Calculated properties

Q: What does r²SCAN on HSE06 geometries give for N on O's site next to interstitial F in monoclinic HfO2 (P21/c) (charge -1, spin 1/2, on the O site with 3 Hf at a mean 2.08 Å, about C1 symmetry, nucleus: Hf with 7 O at 2.04 to 2.25 Å, 4.37 Å from the atom with the most spin) (remark: this charge is never the stable one)?
A: The net spin on the atom (in its Voronoi cell) is 0.004 electrons.

Task: estimate the PBEsol on HSE06 geometries result for a Mn substitutional in c-silicon (charge 0, spin 3/2, about C3v symmetry, nucleus: Si with 3 Si at 2.33 to 2.36 Å and 1 Mn at 2.48 Å, 2.48 Å from the atom with the most spin, mean of 3 alike) (remark: may be spin-contaminated).
Answer: net spin on the atom (in its Voronoi cell) -0.095 electrons

Task: estimate the DD-PBE0 on HSE06 geometries result for a C vacancy complexed with Si-site Al in 4H-silicon carbide (4H polytype, charge 0, spin 1/2, on the hexagonal site of C and the quasi-cubic site of Si, about Cs symmetry, nucleus: Si with 4 C at 1.88 to 1.89 Å, 6.27 Å from the atom with the most spin, mean of 2 alike).
Answer: net spin on the atom (in its Voronoi cell) 0.010 electrons

Q: What does r²SCAN on HSE06 geometries give for N-site P in beta-silicon nitride (P63/m) (charge -1, spin 1/2, on the N site with 3 Si at a mean 1.74 Å, about C1 symmetry, nucleus: N with 3 Si at 1.70 to 1.75 Å, 1.75 Å from the atom with the most spin) (remark: this charge is never the stable one)?
A: The net spin on the atom (in its Voronoi cell) is 0.095 electrons.